{"formula": "Ag2PSe3", "sg": "P212121", "case": "V_Ag defect, at (0.23, 0.29, 0.37), Wyckoff 4a", "xc": "hybrid DFT (HSE06)", "remark": "From another starting structure this defect rearranged the whole cell, so a lower form exists, its energies are upper limits, and its levels may be wrong", "transition level above valence band (0/-1) [eV]": 0.11, "transition level below conduction band (0/-1) [eV]": 1.76}
{"formula": "Nb3TeCl7", "sg": "P-3m1", "xc": "r2SCAN+rVV10", "calculated band gap [eV]": 0.88}
{"formula": "GaO", "sg": "P41212", "case": "neutral V_O defect, O-rich", "xc": "DFT (r2SCAN)", "formation energy [eV]": 4.64}
{"formula": "CaSc2TiO6", "sg": "R3", "case": "Tm on Ca's site", "xc": "r2SCAN with HSE06 band edges", "remark": "further charges may be stable; 4f levels left out", "transition level above valence band (+1/0) [eV]": 4.11, "transition level below conduction band (+1/0) [eV]": 1.10}